According to r2SCAN, tetragonal Co2 Ge1 Nb2 Si1 (No. 115) (under uniaxial strain of -2.4% in the [001] direction) has a volume of 14.7 Å³ per atom.

At the GAM level, Bi2TeO6 (Cmce) shows a volume of 14.1 Å³ per atom.

At the Stillinger-Weber (force field) level, tetragonal cadmium mercury zinc telluride CdHg2ZnTe4 (No. 82) ((001) in-plane biaxial strain of -1.6%) shows a volume of 31.9 Å³ per atom.

At the MACE-MPA-0 (machine-learned potential) level, Ba4TiRuO8 (Cmmm) (-0.5% uniaxial strain along [010]) shows a volume of 15.9 Å³ per atom.

At the PBEsol level, orthorhombic Ca-La-Ir compound Ca2LaIr (No. 63) shows a volume of 30.1 Å³ per atom.

At the r2SCAN level, rhombohedral Pd-Cu-Sn compound Pd2CuSn4 (No. 166) ((11-20) in-plane biaxial strain of +1%) shows a volume of 20.9 Å³ per atom.

At the PBEsol level, orthorhombic potassium lithium arsenide K2LiAs (No. 63) shows a volume of 29.8 Å³ per atom.

According to r2SCAN, tetragonal Ru-Rh-Ni-Al compound Ru3RhNiAl5 (No. 99) has a volume of 13.0 Å³ per atom.